r2SCAN predicts that CuKPaS4 (No. 11) has a volume-normalised absorption cross-section of a small spherical particle in water over 400–700 nm of 19 μm²/μm³ and a volume-normalised absorption cross-section of a small spherical particle in water over 700–1350 nm of 4.9 μm²/μm³.
r²SCAN+U predicts that AmFeNaO6W (No. 4) has a μ_Fe of -3.43 μB and a μ_Am of 5.41 μB.
r2SCAN gives H7Rb3Si (No. 127) a computed minimum vertical gap between the valence and conduction bands of 3.55 eV.
r²SCAN+rVV10 predicts that Ba3HfP3 (No. 14) has a Ba 5p orbital occupancy per atom of 6.0, a normalized first moment of the occupied Ba 5p projected density of states about EF of -14.31 eV, a Hf 5d orbital occupancy per atom of 3.1, a P 3p orbital occupancy per atom of 4.5 and a normalized first moment of the occupied P 3p projected density of states about EF of -2.68 eV.
r2SCAN predicts that BLiSi2 (No. 137) has a computed energy gap of 1.30 eV.
r2SCAN gives GeNi2 (No. 129) a Ni 3d orbital occupancy per atom of 8.9, a normalized first moment of the occupied Ni 3d projected density of states about EF of -2.28 eV, a Ge 4s orbital occupancy per atom of 1.5, a normalized first moment of the occupied Ge 4s projected density of states about EF of -9.91 eV, a Ge 4p orbital occupancy per atom of 3.1 and a normalized first moment of the occupied Ge 4p projected density of states about EF of -4.60 eV.
r²SCAN+rVV10 gives Br6CsGeY (No. 149) an E(VB) − E(VB−1) of 0.92 eV.
r²SCAN+rVV10 predicts that KPmSe2 (No. 166) has a K 3p orbital occupancy per atom of 6.0, an occupied K 3p band centre relative to the VBM of -13.01 eV, a Pm 5d orbital occupancy per atom of 1.8, a Se 4p orbital occupancy per atom of 4.9 and an occupied Se 4p band centre relative to the VBM of -1.41 eV.